Computed values

Crystal & Space group & Case & Theory & Remark & Result \\
\hline
marcasite-type RuN$_{2}$ & - & point defect Ni$_{Ru}$, 1 out of 8 & DFT (PBEsol) & - & density of states within about 0.4 eV of the Fermi level 0.430 states/eV per atom \\
ZrRhAl$_{2}$ & P4/mmm, tetragonal & neutral point defect Zr$_{i}$, 32-atom supercell & DFT (r2SCAN) & - & density of states within about 0.4 eV of the Fermi level 0.484 states/eV per atom \\
FeCo$_{2}$PtNi$_{4}$ & Pmmm, orthorhombic & point defect Mn$_{Fe}$, 1 out of 4 & DFT (PBEsol) & - & density of states within about 0.4 eV of the Fermi level 1.171 states/eV per atom; spin polarisation near the Fermi level -48.14 %; net spin moment of the cell 36.81 μB; largest spin moment on one atom 2.995 μB \\
PtCu3Zn4 & Pmma & - & hybrid DFT (HSE06) & - & density of states within about 0.4 eV of the Fermi level 0.236 states/eV per atom \\
Sr2Cu3O5 & Cmmm & - & r2SCAN+D4 & - & density of states within about 0.4 eV of the Fermi level 0.252 states/eV per atom \\
HfMn$_{2}$Al$_{4}$ & I4/mmm, tetragonal & - & DFT (r2SCAN) & - & density of states within about 0.4 eV of the Fermi level 0.447 states/eV per atom; spin polarisation near the Fermi level -18.38 %; largest spin moment on one atom 3.002 μB \\
Ta$_{2}$Te$_{3}$ & - & point defect S$_{Te}$ (site 2 of 3) in a sheet, 1 out of 18 & DFT (PBEsol) & - & density of states within about 0.4 eV of the Fermi level 0.463 states/eV per atom \\
Mo$_{3}$Rh$_{5}$ & Amm2, orthorhombic & point defect Ta$_{Mo}$ (site 3 of 3), 1 out of 12 & hybrid DFT (HSE06) & - & density of states within about 0.4 eV of the Fermi level 0.552 states/eV per atom \\
Hf$_{3}$Zr$_{3}$GaSb$_{2}$ & P$\bar{6}$2m, hexagonal & - & PBEsol+SOC & - & density of states within about 0.4 eV of the Fermi level 0.437 states/eV per atom \\
InGa$_{3}$N$_{2}$Sb$_{2}$ & C2, monoclinic & point defect Sn$_{Sb}$, 12.5% Sn-doped & DFT-LDA & - & density of states within about 0.4 eV of the Fermi level 0.191 states/eV per atom \\
Rh3Co7 & P-6m2 & Ru substituting for Co (site 2 of 4), 4.76% Ru & r2SCAN-L & - & density of states within about 0.4 eV of the Fermi level 1.061 states/eV per atom; spin polarisation near the Fermi level -30.24 %; net spin moment of the cell 41.63 μB; largest spin moment on one atom 1.863 μB \\
Y$_{2}$PtGa$_{8}$ & P4/mmm, tetragonal & neutral point defect v$_{Ga}$ (site 2 of 3), 33-atom supercell & SG4 & - & density of states within about 0.4 eV of the Fermi level 0.350 states/eV per atom \\
Sc$_{4}$Cu$_{3}$Ag$_{3}$ & Amm2, orthorhombic & - & AM05 & - & density of states within about 0.4 eV of the Fermi level 0.702 states/eV per atom \\
TaNbMo$_{2}$C$_{4}$ & Cm, monoclinic & - & DFT (PBEsol) & - & density of states within about 0.4 eV of the Fermi level 0.528 states/eV per atom; energy of mixing from Ta3NbC4 and NbMo3C4 in the Fmm2 structure -0.933 meV/atom \\
Pd$_{8}$Cu$_{3}$ & C2/m, monoclinic & - & MS-PBEl & - & density of states within about 0.4 eV of the Fermi level 1.168 states/eV per atom \\
SrMg8Zn4 & I4/mmm & - & LAK & - & density of states within about 0.4 eV of the Fermi level 0.362 states/eV per atom \\
Pd$_{3}$Te$_{2}$Se$_{2}$ & Cm, monoclinic & - & r2SCAN+rVV10+SOC & - & density of states within about 0.4 eV of the Fermi level 0.412 states/eV per atom \\
beta-Hg & - & neutral point defect Hg$_{i}$, 32-atom supercell & hybrid DFT (HSE06) & doubtful & density of states within about 0.4 eV of the Fermi level 0.228 states/eV per atom \\
L12 TiAl$_{3}$ & - & point defect W$_{Ti}$, 6.25% W-doped & HISS & - & density of states within about 0.4 eV of the Fermi level 0.414 states/eV per atom \\
Si$_{4}$GeSn$_{3}$ & P3m1, trigonal & - & hybrid DFT (HSE06) & - & density of states within about 0.4 eV of the Fermi level 0.015 states/eV per atom \\
Mg$_{5}$ZnIn$_{2}$ & C2/m, monoclinic & neutral point defect v$_{In}$, 32-atom supercell & SCAN+rVV10 & - & density of states within about 0.4 eV of the Fermi level 0.382 states/eV per atom \\
La$_{2}$Au$_{4}$GaGe$_{3}$ & P$\bar{4}$m2, tetragonal & - & r2SCAN+SOC & - & density of states within about 0.4 eV of the Fermi level 0.345 states/eV per atom \\
Mg$_{2}$Pt$_{9}$Ag & P4/mmm, tetragonal & point defect Au$_{Mg}$, 1 out of 8 & r2SCAN+SOC & - & density of states within about 0.4 eV of the Fermi level 0.755 states/eV per atom \\
InAlAs$_{2}$ & Amm2, orthorhombic & - & HSE03 & - & density of states within about 0.4 eV of the Fermi level 0.301 states/eV per atom \\
Ni$_{3}$Fe & P6$_{3}$/mmc, hexagonal & point defect Al$_{Fe}$, 1 out of 6 & DFT (PBEsol) & - & density of states within about 0.4 eV of the Fermi level 0.834 states/eV per atom; spin polarisation near the Fermi level -46.92 %; net spin moment of the cell 23.78 μB; largest spin moment on one atom 2.801 μB \\
Mg$_{4}$La$_{2}$PtCu & Amm2, orthorhombic & neutral point defect v$_{La}$ (next to 10 Mg and 3 Pt), 32-atom supercell & DFT (r2SCAN) & - & density of states within about 0.4 eV of the Fermi level 0.548 states/eV per atom \\
Fe4Pt3Pd & P4/mmm & neutral Pd-on-Fe antisite, 32-atom cell & DFT (PBEsol) & - & density of states within about 0.4 eV of the Fermi level 0.791 states/eV per atom; spin polarisation near the Fermi level -35.23 %; net spin moment of the cell 49.6 μB; largest spin moment on one atom 2.987 μB \\
ScFe$_{4}$Ga$_{4}$Al$_{4}$ & I4/mmm, tetragonal & - & DFT (r2SCAN) & - & density of states within about 0.4 eV of the Fermi level 0.474 states/eV per atom; spin polarisation near the Fermi level -29.52 %; largest spin moment on one atom 2.081 μB \\
HfN & P63/mmc & O substituting for N, 1 in 16 & DFT (r2SCAN) & - & density of states within about 0.4 eV of the Fermi level 0.186 states/eV per atom \\
Pt$_{2}$Al$_{3}$ & P$\bar{3}$m1, trigonal & - & rev-vdW-DF2 & - & density of states within about 0.4 eV of the Fermi level 0.187 states/eV per atom \\
Ca$_{6}$InO$_{8}$ & Fm$\bar{3}$m, cubic & neutral point defect v$_{O}$ (6-fold site), 30-atom supercell & DFT (r2SCAN) & - & density of states within about 0.4 eV of the Fermi level 0.008 states/eV per atom \\
RuCo$_{2}$Ni$_{2}$Si$_{10}$ & I4/mmm, tetragonal & point defect Sn$_{Si}$ (next to 2 Co, 2 Ni and 6 Si), 5% Sn-doped & DFT (r2SCAN) & doubtful: the cells may differ in a second way, such as a distortion that only some of them made, so their differences needn't come from the stated change & density of states within about 0.4 eV of the Fermi level 0.280 states/eV per atom \\